Computed values

K2TlSb in Fm-3m, temperature: 300, bands: hse06, doping: 19 / r2SCAN's bands fitted to HSE06's (with spin-orbit coupling) / bandgap of the input band structure (HSE06 with spin-orbit coupling, negative if the bands overlap) 0.48 eV
Ge2Te3 in P-31m / r2SCAN's bands fitted to HSE06's (with spin-orbit coupling) / bandgap of the input band structure (HSE06 with spin-orbit coupling, negative if the bands overlap) 0.70 eV
Ra3SnO in Pm-3m, temperature: 300, bands: hse06, doping: 20 / r2SCAN's bands fitted to HSE06's (with spin-orbit coupling) / bandgap of the input band structure (HSE06 with spin-orbit coupling, negative if the bands overlap) 0.04 eV
WSi2 in C222, temperature: 600, bands: hse06, doping: 20 / r2SCAN's bands fitted to HSE06's (with spin-orbit coupling) / bandgap of the input band structure (HSE06 with spin-orbit coupling, negative if the bands overlap) -0.16 eV